RPBE on rescaled r2SCAN geometries predicts that (111) cleavage through a layer of substitutional Li on Rh sites in cubic Rh (space group No. 225) (Γ_Li = 4.0 nm⁻² (1 per 4 primitive 2D cells), cell charge q = 0, cleaved between atomic planes spaced by 2.19 Å) (remark: the same calculation in r2SCAN missed its lab check; may be of another magnetic state) has a change in relaxed work of separation per Li atom (bulk-to-surface segregation energy, negative if embrittling) of -0.31 eV and a relative change in relaxed cleavage energy compared with the pristine crystal of -5.3 %.
r2SCAN gives (0001) cleavage through a layer of substitutional Li on Ru sites in hexagonal Ru (space group No. 194) (Γ_Li = 3.95 nm⁻² (1 per 4 primitive 2D cells), cell charge q = 0, cleaved between atomic planes spaced by 2.13 Å) (remark: this method missed its lab check) a change in relaxed work of separation per Li atom (bulk-to-surface segregation energy, negative if embrittling) of -1.30 eV and a relative change in relaxed cleavage energy compared with the pristine crystal of -14.4 %.
PBEsol gives (0001) cleavage through a layer of substitutional Li on Co sites in hexagonal Co (space group No. 194) (Γ_Li = 4.78 nm⁻² (1 per 4 primitive 2D cells), cell charge q = 0, cleaved between atomic planes spaced by 1.98 Å) (remark: this method missed its lab check) a change in relaxed work of separation per Li atom (bulk-to-surface segregation energy, negative if embrittling) of -0.91 eV and a relative change in relaxed cleavage energy compared with the pristine crystal of -13.7 %.